* BaLaPd4In2 in P-6m2: DFT-r2SCAN maximum ρλ over the transport axes 40.9 ×10⁻¹⁶ Ω m²
* Tl3LaTm2Te6 in C2/m, No. 12: r2SCAN+rVV10 hole effective mass at 2 degrees from the direction perpendicular to the ab plane 0.18 m0, effective hole mass at right angles to that direction 0.30 m0
* BaCe2AgS5 in I4/mcm, No. 140: DFT-r2SCAN electron effective mass for density of states calculations 12 m0, effective conduction band density of states (300 K) 1e+21 cm^-3, spacing of the two lowest conduction bands in the spin channel of the CBM 0.00 eV, spin splitting between the conduction band edges 0.63 eV, hole effective mass mh* 39 m0, density of states effective mass of holes 18 m0
* Na2SbAsTe4 in P2/m, No. 10: r2SCAN+rVV10 mean Bader basin volume V_Bader of Na 10.3 Å³, mean Bader basin volume V_Bader of Sb 24.4 Å³, mean Bader basin volume V_Bader of As 20.5 Å³, mean Bader basin volume V_Bader of Te 43.0 Å³
* Sn3Sb8 in R-3m, No. 166: r2SCAN+rVV10 ε″ (interband, 0.5 eV) 137, ε″ (interband, 0.75 eV) 138, ε″ (interband, 1 eV) 128, ε″ (interband, 1.25 eV) 108, ε″ (interband, 1.5 eV) 57, ε″ (interband, 2 eV) 29
* C7H5KOS in C2/c, No. 15: DFT-HSE06 calculated VBM–CBM gap 3.49 eV
* Fe5Co in C2/m: DFT-r2SCAN atomic volume 11.6 Å^3/atom
* Ta10Ge6C in P-31m, No. 162: DFT-r2SCAN density of electronic states at εF 0.48 per eV per atom